C1 N4 Si2 in Aea2, Sr_C
functional: HSE06
remark: this charge state isn't settled
Sr–N nearest-neighbour bond length for charge -2: 2.20 Å
Sr off-site displacement, q = -2: 1.86 Å

the reaction CH3OH* → CH2OH* + H* on Rh(211) precovered with 1.7 (EtCp) per nm², 1.78 nm² cell
functional: optB88-vdW//rev-vdW-DF2
remark: the same calculation in rev-vdW-DF2 missed its lab check on clean surfaces' barriers; the clean surface's cell may differ in width
TS energy shift, covered minus clean surface, gas-referenced: 0.13 eV

reaction Ni(tmeda)Cl* + Al(CH3)3Cl* → Ni(tmeda)(CH3)Cl* + Al(CH3)2Cl* on Al-terminated NiAl(100), tmeda: tetramethylethylenediamine
functional: optB88-vdW//rev-vdW-DF2
remark: the same calculation in rev-vdW-DF2 missed its lab check; a bond is so stretched that an adsorbate may be little more than its pieces; close to its periodic image, so may depend on the cell's size; the barrier may be far too high, as the path may not begin at the reactant's lowest pose; only an estimate, as no saddle converged
activation energy E_a (reference: reactants adsorbed separately): 0.86 eV

Pt(111) clean surface, reaction OH* → O* + H* (ligand's decomposition on a metal; following H2O → OH* + H), surface supercell of 1.07 nm²
functional: r2SCAN+rVV10
remark: its electronic state is in doubt
transition-state interatomic distance of the O–H bond broken in the reaction: 1.62 Å
lower bound on the size of the imaginary frequency along the reaction coordinate at the TS: 831 cm⁻¹

Y2O3(111) (bixbyite, fluorinated, bridging F at 3.1 nm⁻²), reacted SiMe3Cl (split into C3H9Si (on O) and Cl (on Y)), at a coverage of 0.52/nm²
functional: r2SCAN on r2SCAN+rVV10 geometries
remark: other products may be lower
adsorption-induced vacuum level shift ΔE_vac (relative to the surface without adsorbate): -0.01 eV

polar orthorhombic HfO2 in Pca21, Sc_Hf-H_i associate, charge -2, C1 symmetry, local vibrational mode: the highest of 3
functional: PBEsol at r2SCAN's lattice
harmonic vibrational frequency: 1508 cm⁻¹

non-crystalline In–Ga–Zn oxide with [In]:[Ga]:[Zn] = 2:3:1, O atom (neighbours Ga at 1.90 Å (which has 6 O), Ga at 1.93 Å (5 O), In at 2.10 Å (6 O)), melt-quench model no. 2, without defects, 1 eV smearing, energy calibration from the experimental ZnO peak position
functional: LAK with a full core hole on r2SCAN geometries
remark: not checked against measurements; a learned potential made the glass
O K-edge absorption intensity at the top of peak 1 of 3 (as a cross section): 0.96 Mb
O K-edge XAS peak cross-section (peak 2 of 3): 0.80 Mb
oxygen K-edge X-ray absorption cross section at peak 3 of 3: 0.87 Mb

gas-phase metathesis IrCl(CO)3 + Al(N(CH3)2)3 → Ir(N(CH3)2)(CO)3 + Al(N(CH3)2)2Cl
functional: collision-limit rate theory on PBE0-D3(BJ)//ωB97X-D3(BJ)
remark: not checked against measurements; no saddle was found, and the real rate may be far lower; the pair may be trapped as a complex
log10 k_∞ at 100 °C (upper limit, k_∞ in cm³ molecule⁻¹ s⁻¹): -10.1
log10 k_∞ at 200 °C (upper limit, k_∞ in cm³ molecule⁻¹ s⁻¹): -9.9
log10 k_∞ at 300 °C (upper limit, k_∞ in cm³ molecule⁻¹ s⁻¹): -9.8
log10 k_∞ at 400 °C (upper limit, k_∞ in cm³ molecule⁻¹ s⁻¹): -9.8

diamond cubic Si in Fd-3m, Au_Si-N_Si associate, total magnetic moment 1 μB for q = +1 and 2 μB for q = 0
functional: DD-r2SCAN
remark: the spin is unsure
ε(0/+1) − E_v: 0.17 eV
E_c − ε(0/+1): 0.98 eV

Ru_Co at the Si-terminated CoSi2(111)/Si-terminated 3C-SiC(111) coincidence interface, 1.10 nm² of interface per solute atom, surface cell ratio 9:13, relative rotation 13.9°, residual SiC strain 1.5% / 1.5%
functional: PBEsol
remark: the same calculation in r2SCAN missed its lab check; an idealized interface, with no sites tried inside the SiC
Rice-Wang change in cleavage work per impurity atom (negative when embrittling), impurity left on the CoSi2 side of the cleaved interface: 0.22 eV

amorphous-phase Ga2O3, reaction Ga-O + NH3 → Ga-NH2 + H-O of one molecule with one Ga-O bond, for one representative 2.01 Å Ga–O bond, attacked Ga coordinated by 6 O, leaving O by 3 Ga, at 112° and 136° to the breaking bond
functional: PBE0-D3(BJ) on r2SCAN+rVV10 geometries
remark: the same calculation in r2SCAN+rVV10 missed its lab check on reaction energies; a learned potential made the glass; other bonds change too; the search is unsure in glasses with a metal; includes a lasting rearrangement of the glass
energy of the product minus that of the free molecule plus the empty glass: 1.59 eV

zinc-blende GaAs in F-43m, Zn on Ga's site next to a vacancy of As, charge +2, atom: Zn with 3 As at 2.38 Å, part of the defect
functional: PBEsol ΔSCF on r2SCAN geometries
remark: such values missed their lab check, which had only other elements; one k-point can split like atoms by about 0.3 eV
Zn 2p XPS chemical shift vs. Zn on the Ga site (q = -1): 1.11 eV